Computed values

Calculations on Cu(110) surface in Fm-3m, #225 (6.3 Å film) with GGA-PBE (remark: doubtful) yield a density of states within about 0.2 eV of the Fermi level of 0.284 states/eV per atom. Calculations on Ir1 Ni1 Si2(100) surface in Pmn21, #31 (6.9 Å film) with r2SCAN meta-GGA yield a density of states within about 0.2 eV of the Fermi level of 0.483 states/eV per atom. With DFT-LDA, we obtain for hcp Au(0001) surface in P63/mmc, #194 (12.2 Å film) a density of states within about 0.2 eV of the Fermi level of 0.270 states/eV per atom. Calculations on Pb4 Pt1(101) surface in P4/nbm, #125 (6.7 Å film) with GGA-PBEsol (remark: doubtful) yield a density of states within about 0.2 eV of the Fermi level of 0.316 states/eV per atom. With rSCAN, we obtain for a (110) surface slab of Ge1 Si1 W1 (about 9 Å thick) a density of states within about 0.2 eV of the Fermi level of 0.547 states/eV per atom. With RPBE, we obtain for Co1 Ir1(001) surface in C2/m, #12 (4.3 Å film) a density of states within about 0.2 eV of the Fermi level of 1.339 states/eV per atom, a spin polarisation near the Fermi level of -3.82 % and a largest spin moment on one atom of 1.759 μB. With GGA-PBE, we obtain for a two-dimensional structure of Pd2 Se2 Te4 Ti1 in P3m1, #156 (1 layer) a density of states within about 0.2 eV of the Fermi level of 0.515 states/eV per atom. Calculations on the (10-10) surface of MoN in P63/mmc (12.3 Å film) with GGA-PBEsol yield a density of states within about 0.2 eV of the Fermi level of 0.521 states/eV per atom. Calculations on AlB2-type ZrB2 in P6/mmm, #191 with WC yield a density of states within about 0.2 eV of the Fermi level of 0.100 states/eV per atom. With GGA-PBE, we obtain for the (10-11) surface of SrAg4As2 in R-3m (3.9 Å film) a density of states within about 0.2 eV of the Fermi level of 0.348 states/eV per atom. Calculations on C3 Ta2 Zr1(001) surface in I4/mmm, #139 (6.8 Å film) with DFT-LDA yield a density of states within about 0.2 eV of the Fermi level of 0.254 states/eV per atom. With GGA-PBEsol, we obtain for Al1 Bi1 In1 P1 in R3m, #160 (remark: doubtful) a density of states within about 0.2 eV of the Fermi level of 0.030 states/eV per atom.